DFT results

We ran vdW-DF-cx on a Zn-for-Ga substitution (site 2 of 2) in MgGa2GeN4 (#82) (1 in 10) (remark: doubtful: it includes the strain energy of another functional's geometry) and found that its substitution energy is 2.27 eV.
When Al substituting for Mg in MgZnCl4 (P-4m2) (1 in 4) is calculated with r2SCAN+D3(BJ), the substitution energy is 3.73 eV.